DFT-PBEsol gives trigonal CaMgTe2 (#156) a lowest zone-center optical phonon frequency (negative if imaginary) of 26.96 cm-1, a relative permittivity ε_r (electronic contribution, averaged over directions) of 5.004, a n_avg (long-wavelength limit, mean over directions) of 2.237 and a birefringence Δn (n_e − n_o) of -0.009.

DFT-r2SCAN gives BaAl2ZrO6 (R32) a lowest zone-center optical phonon frequency (negative if imaginary) of -232.0 cm-1.

DFT-r2SCAN gives hexagonal YAgO2 (#194) a lowest zone-center optical phonon frequency (negative if imaginary) of 29.69 cm-1, a relative permittivity ε_r (electronic contribution, averaged over directions) of 4.599, a n_avg (long-wavelength limit, mean over directions) of 2.145 and a birefringence Δn (n_e − n_o) of -0.059.

PET-MAD-S 1.6 (machine-learned potential) gives monoclinic ordered ZnS0.75Te0.25 (#8) a lowest zone-center optical phonon frequency (negative if imaginary) of 56.02 cm-1.